Simulation summary

the reaction HMe-amd* → Me-amd* + H* on Al/Rh-terminated RhAl(110) (HMe-amd: N,N'-dimethylacetamidine, Me-amd: N,N'-dimethylacetamidinate) was studied in r2SCAN+rVV10//rev-vdW-DF2 (remark: the same calculation in rev-vdW-DF2 missed its lab check), where its activation barrier relative to the adsorbed reactant equals 0.46 eV and its transition-state energy relative to the gas-phase reactant equals -1.10 eV.
Within DFT-PBEsol, a vacant Si site adjacent to P on the Si site (Va_Si–P_Si) in MnP-type NiSi (in the lowest form on its migration path) (remark: a rival form or path lies close; not checked against measurements) is found to have a lowest principal elastic dipole moment (positive sign: defect expands the lattice) of -9.3 eV, a second-largest principal component of the elastic dipole tensor (positive if the defect expands the lattice) of -7.2 eV and a P_1 (elastic dipole principal values ordered P_1 ≥ P_2 ≥ P_3, positive for dilatation of the crystal) of -3.5 eV.
Within LAK on r2SCAN geometries, a Zn atom (bonded to 5 O; 3.76 Å from the defect) at an O vacancy holding one H (charge -1; as H on metal; the missing O was bonded to 3 In and 1 Ga; nearest metals Ga at 2.0 Å, In at 2.2 Å, In at 2.3 Å, In at 2.7 Å and In at 3.0 Å) in amorphous InGaZnO4 of low density (5.53 g/cm³) (remark: such values missed their lab check; a learned potential made the glass; metals trap two of the electrons, and in HSE06 such forms are almost never as stable as charge +1; the sign means little, as η is near 1) is found to have a C_Q (e²qQ/h) of ⁶⁷Zn of -13.6 MHz.
ZrO2 (polar orthorhombic Pca2₁) doped with Ca on 3.12% of the cation sublattice and charge-balanced by vacancies on 1.56% of O sites ((111) film at -2% biaxial strain, one quasi-random Zr31CaO63 cell, lowest unconstrained path found for polarization reversal in 32 formula units) was studied in r2SCAN+rVV10 (remark: not checked against measurements), where its energy barrier for polarization reversal equals 24.5 meV per formula unit.
Within B2GP-PLYP-D3(BJ)//ωB97X-D3(BJ), the gas-phase dissociative electron attachment e⁻ + SiHFClI → SiHClI + F⁻ (remark: not checked against measurements) is found to have a thermochemical threshold at 0 K of 3.05 eV.
Within a collision-limit estimate on PBE0-D3(BJ), the gas-phase reaction LaCp2Et → LaCp2 + Et (remark: not checked against measurements) is found to have a log10 of an upper bound on the high-pressure rate constant in s⁻¹ at 200 °C of -8.9, a log10 of an upper bound on the high-pressure rate constant in s⁻¹ at 300 °C of -4.3 and a log10 of an upper bound on the high-pressure rate constant in s⁻¹ at 400 °C of -1.0.
Within transition-state theory on RPBE with r2SCAN+rVV10's prefactor, an isolated Ru adatom on Au(100) (remark: the same calculation in r2SCAN+rVV10 missed its lab check on barriers; the adatom is metastable, as it's lower once it enters or rearranges the surface) is found to have a hopping rate per path in the easiest direction at 25 °C of 2.1e-07 s⁻¹, a hopping rate per path in the easiest direction at 100 °C of 0.0016 s⁻¹, a hopping rate per path in the easiest direction at 250 °C of 44 s⁻¹ and a hopping rate per path in the easiest direction at 400 °C of 13000 s⁻¹.
Within r2SCAN+rVV10, (1-ethyl-1,4-cyclohexadiene)(ethylbenzene)ruthenium adsorbed on amorphous Al2O3 with 7.2 OH per 100 Å² of surface (1.11 nm² cell) (remark: one patch of a glass that a learned potential made; the slab has a lower form) is found to have a change in the cell's dipole moment on adsorption (positive if its positive end points outward) of 0.13 e Å, a vibrational zero-point term in the adsorption energy of 0.04 eV and a harmonic adsorption entropy at 250 °C and 1 bar of -205 J/(mol K).
Within RPBE, copper at the Σ7 (321)[-111] symmetric tilt grain boundary in fcc rhodium (one solute atom per 0.81 nm²) (remark: the same calculation in r2SCAN missed its lab check) is found to have a lowest segregation energy, referenced to a substitutional site in bulk Rh (negative values favour segregation) of -0.18 eV.
Within r2SCAN+rVV10, a loss peak (mostly the O-H stretch of OH bonded to Hf; the higher in wavenumber of 2 such) in the infrared difference spectrum (after less before, reacting groups only, field normal to the surface, 20 cm-1 line width) of the step Hf-O-H* + ZrCl4 → Hf-O-ZrCl3* + HCl (earlier: HfCl4 binds at O-H and loses Cl as HCl, then H2O replaces the grafted group's Cl with OH, releasing HCl (three times)) on hydroxylated (101) face of α-cristobalite SiO2 with 4.9 OH nm⁻² present as single silanols (1.6 nm² cell) (remark: not checked against measurements; the product may have lower forms) is found to have an integrated IR intensity of a single line as high as the loss peak, per cell of 100 km/mol.
Within vdW-DF2, ZrCp(NMe2)3 adsorbed on bare cubic TaN(100), distorted (coverage 0.65 per nm², intact) (remark: the same calculation in r2SCAN+rVV10 missed its lab check; the thin slab distorts; the surface is metastable, as it has a lower form) is found to have an E_ad (negative values indicate attraction to the surface) of -2.51 eV.
gaseous MoBr5 (name: molybdenum pentabromide) was studied in ωB97M-V//ωB97X-D3(BJ) (remark: not checked against measurements; unsure, as CCSD(T) disagrees), where its ionization energy without geometry relaxation equals 9.14 eV.